DFT results

Calculations on delafossite CuAlO2 (space group R-3m) with r2SCAN+rVV10 yield a density of 5.18 g/cm³, an energy above competing phases of -24 meV/atom and a cohesive energy of 5.72 eV/atom. Measurements on it find a density of 5.06 g/cm³ (delafossite).
With HSE06 hybrid DFT, we obtain for CdI2-type silicon disulfide a calculated band gap of 2.2 eV.
With r2SCAN meta-GGA, we obtain for trigonal ScZr₃In₂N₂ (space group P3m1, No. 156) a spin polarisation of the current, negative for the minority spin of 0.0 %, a lowest plasma frequency of any direction of 1.68 eV, a highest plasma frequency of any direction of 3.24 eV, a resistivity times mean free path of 25.8 10⁻¹⁶ Ω m², a resistivity times mean free path, along the best axis of 20.4 10⁻¹⁶ Ω m² and a resistivity times mean free path, along the worst axis of 53.8 10⁻¹⁶ Ω m².
With r2SCAN meta-GGA, we obtain for monoclinic KNa₄(CN₂)₂(N₃) (space group C2/m, No. 12) a formation energy of -0.5 eV/atom.
With r2SCAN, of the electrons alone, at long wavelengths, we obtain for PbLaO2Cl (space group P21/m) a refractive index of 1.978 and a birefringence of 0.114.
Calculations on monoclinic K₂HgP₂O₇ (space group C2/c, No. 15) with r2SCAN meta-GGA yield a net magnetic moment of 0.0 μB/atom.
With r2SCAN meta-GGA, we obtain for Mg2TcRuB2 (space group F222) a calculated band gap of 0.0 eV.
With r2SCAN+rVV10, we obtain for 1T-silicon ditelluride a calculated band gap of 0.0 eV.
Calculations on tetragonal LiPHF₅ (space group P4/n, No. 85) with HSE06 hybrid DFT yield a calculated band gap of 9.8 eV.
With r2SCAN meta-GGA, we obtain for orthorhombic Mg₂Au (space group Pnma, No. 62) a formation energy of -0.5 eV/atom.
With optB88-vdW, we obtain for rhombohedral bismuth(III) telluride (space group R3̄m, No. 166) a net magnetic moment of 0.0 μB/atom.
Calculations on tetragonal rhodium vanadate (space group I4₁md, No. 109) with r2SCAN meta-GGA yield a formation energy of -1.8 eV/atom.
Calculations on tetragonal Hf₅Si₃N (space group I4/mcm, No. 140) with r2SCAN+rVV10 yield a formation energy of -1.0 eV/atom.
With r2SCAN meta-GGA, we obtain for tetragonal Rb₂LiSeI (space group P4/nmm, No. 129) a formation energy of -1.5 eV/atom.
Calculations on β-gallium(III) nitride (temperature: 300, bands: hse06, carriers: electrons, doping: 19) with strained cells' stresses (r2SCAN) yield a longitudinal modulus, as AMSET was given it of 347 GPa.
Calculations on monoclinic ZrSeS₂ (space group Pm, No. 6) (carriers: electrons) with HSE06 with spin-orbit coupling where it matters yield a mean electron effective mass of 0.28 m_e.
With the Bethe-Salpeter equation (on r2SCAN's bands), we obtain for trigonal Rb₆OSe₂ (space group P3̄m1, No. 164) a binding energy of the lowest singlet exciton by the Bethe-Salpeter equation of 0.574 eV, a height of the first bright exciton above the lowest singlet of 0.000 meV, a total oscillator strength of the first bright exciton of 0.24 per nm³ and a best-polarised oscillator strength of the first bright exciton of 0.4 per nm³.
With r2SCAN meta-GGA, we obtain for MgCu2-type BaRh₂ a calculated band gap of 0.0 eV. Experimentally, it has a band gap of 0 eV (C15, a metal, no gap).
With PBE with spin-orbit coupling, by independent particles and with the shift to HSE06's gap, at 589 nm, we obtain for monoclinic RbH₂IBr₂ (space group Cm, No. 8) (gap: HSE06, wavelength: 589, thickness: 500) a refractive index at 589 nm, if that lies below the direct gap with spin-orbit coupling of 1.82 and a birefringence at 589 nm, if that lies below the direct gap with spin-orbit coupling of 0.294.
Calculations on tetragonal CuInGeSe₄ (space group I4̄, No. 82) with DD-r2SCANH with spin-orbit coupling yield a calculated band gap of 1.5 eV. Measurements on CuInGeSe4 (tetragonal) find a band gap of 1.3 eV.
Calculations on orthorhombic BaNi₂Si (space group Pmmn, No. 59) with isotropic Eliashberg theory in PBEsol yield a superconducting temperature by isotropic Eliashberg theory of 0.0 K.
With HSE06 hybrid DFT, we obtain for Ba3GeS5 (space group Pnma) a calculated least direct gap of 3.27 eV. Experimentally, it has a band gap of 3.0 eV (orthorhombic, single crystal).
With a calculation of effective masses (r2SCAN on HSE06's structure, without spin-orbit coupling), we obtain for 2H-copper scandium oxide (space group P6₃/mmc, No. 194) a hole mass in the lightest direction of 2.43 mₑ, a hole mass in the heaviest direction of 11.2 mₑ, a holes' distance to the next band at their edge of 0.00 eV, an electrons' least distance to the next band, among the states near their edge of 0.40 eV and a holes' least distance to the next band, among the states near their edge of 0.00 eV.
Calculations on cubic perovskite lead titanium oxide with HSE06 hybrid DFT yield a net magnetic moment of 0.0 μB/atom.